Formula	Space group	Case	Method	Remark	Result
monoclinic In₃GaSe₂S₂	Cm	-	r²SCAN+D3(BJ)	-	computed minimum direct band gap 1.841 eV
trigonal YScAlN₃	P3m1	-	DFT-LDA	doubtful: it includes the strain energy of another functional's geometry	E_f -2.08 eV atom⁻¹
NiAs-type SnCu	P63/mmc	-2.4% biaxial strain in the (10-10) plane	HSE03	-	direction-averaged in-plane stress σip (positive for tension) -3.115 GPa
orthorhombic Ir₅Pt	Cmmm	+2% (001) biaxial strain	HSE12s	-	computed Eg 0.00 eV